Computed values

According to HSE06 on r2SCAN geometries, an O atom (bonded to 1 In, 1 Ga and 2 Zn; 2.85 Å from the defect) at an O vacancy holding one H (charge -1; as H on metal; the missing O was bonded to 2 In, 1 Ga and 1 Zn; nearest metals Zn at 1.6 Å, Ga at 2.2 Å, In at 2.4 Å, Ga at 3.1 Å and In at 3.3 Å) in am-InGaZnO$_{4}$ (remark: such values missed their lab check; a learned potential made the glass; metals trap two of the electrons, and in HSE06 such forms are almost never as stable as charge +1) has an oxygen-17 quadrupolar coupling C_Q of 2.64 MHz.